First-principles data

1. Ba<sub>4</sub>Sr<sub>4</sub>Cu<sub>3</sub>AgSb<sub>4</sub> (space group P-43m, #215): revPBE0 (remark: doubtful: it includes the strain energy of another functional's geometry) energy of mixing from BaSrAgSb and BaSrCuSb in the F-43m structure 0.470 meV/atom
2. Ba<sub>2</sub>Sr<sub>2</sub>CuAgSb<sub>2</sub> (space group P-4m2, #115): HSE06 (remark: doubtful: it includes the strain energy of another functional's geometry) energy of mixing from BaSrAgSb and BaSrCuSb in the F-43m structure 0.579 meV/atom